Computed values

Within DFT-PBEsol, the (11-20) surface of Ta3AsP2 [P-6m2] (9.9 Å film) is found to have a calculated band gap of 0.0 eV. Within HSEsol, Ba3Sr3La2In8 [I4/mmm] is found to have a calculated band gap of 0.0 eV. Within DFT-r2SCAN, the Pt-Au-Cu compound Pt3Au2Cu4 [C2/m] is found to have a calculated band gap of 0.0 eV. A thin (10-10)-oriented layer of La-Pd-Al compound La2PdAl6 (~10 Å thick, indexed on the ordered crystal's axes, outermost Al replaced by Zn) was studied in DFT-HSE06, where its calculated band gap equals 0.0 eV. The (010) surface of In3Al2P3Sb2 [Cm] (4.2 Å film) was studied in DFT-PBEsol, where its calculated band gap equals 1.6 eV. The (010) surface of MgMnF4 [C2/c] (10.8 Å film) was studied in WC, where its calculated band gap equals 2.7 eV. The (0001) surface of Ag-Cu compound Ag8Cu [P-31m] (13.9 Å thick) was studied in DFT-HSE06, where its calculated band gap equals 0.0 eV. Within sX-LDA, the (010) surface of Pb2HgO2Cl2 [C2/m] (3.9 Å thick) is found to have a calculated band gap of 3.7 eV. the Ni-Cu-Al-In compound Ni2Cu2AlIn2 [Amm2] was studied in optPBE-vdW, where its calculated band gap equals 0.0 eV. Within SCAN+rVV10, the (001) surface of ScSbO4 [P21/c] (7.9 Å thick) is found to have a calculated band gap of 2.6 eV. Within PBEsol+DMFT, a thin (001)-oriented layer of Ti3Zn2O (titanium zinc oxide) (~8 Å thick, indexed on the ordered crystal's axes, outermost Ti replaced by Zr) is found to have a calculated band gap of 0.0 eV. CsCl-type cesium hydride was studied in vdW-DF-C09, where its calculated band gap equals 2.7 eV. As measured, CsH (Fm-3m) has a band gap of 4.4 eV (at zero pressure). Within DFT-HSE06, the (10-10) surface of Zr6SiSb2 [P-62m] (13.0 Å film) is found to have a calculated band gap of 0.0 eV. The (11-20) surface of Hf6AlN (hafnium aluminum nitride) [R-3] (12.4 Å thick) was studied in DFT-PBEsol, where its calculated band gap equals 0.0 eV. Within DFT-HSE06, the Mg-Ni compound Mg5Ni [P4/mmm] is found to have a calculated band gap of 0.0 eV. SnGe2 (tin germanide) [I41/amd] was studied in r2SCAN+SOC, where its calculated band gap equals 0.0 eV. The (001) surface of YRh4Ge2 (yttrium rhodium germanide) [P42/mnm] (3.8 Å thick) was studied in HISS, where its calculated band gap equals 0.0 eV. The (001) surface of Ta3Zn2N (tantalum zinc nitride) [P4132] (5.2 Å thick) was studied in DFT-HSE06 (remark: doubtful: the gap is so narrow that the bands may be crossed or inverted), where its calculated band gap equals 0.1 eV. A (10-10) film of Ca3IrAl3Si2 (about 12 Å thick (on the ordered crystal's own axes), with Mg for the outermost Ca) was studied in HSEsol+SOC, where its calculated band gap equals 0.0 eV. The (110) surface of Zr-Au compound ZrAu2 [I4/mmm] (7.5 Å thick) was studied in DFT-r2SCAN, where its calculated band gap equals 0.0 eV. The (100) surface of Hf-Ga compound HfGa2 [Cmmm] (5.9 Å thick) was studied in DFT-r2SCAN, where its calculated band gap equals 0.0 eV. The (010) surface of Ba3Mg2As4 (barium magnesium arsenide) [C2/m] (4.5 Å thick) was studied in DFT-HSE06, where its calculated band gap equals 1.0 eV. Within DFT-PBEsol, the (100) surface of CoNiSi2 [P21] (13.2 Å film) is found to have a calculated band gap of 0.0 eV. The (100) surface of Cu2InFeSe4 (copper indium iron selenide) [I-42m] (14.1 Å thick) was studied in DFT-HSE06, where its calculated band gap equals 0.0 eV.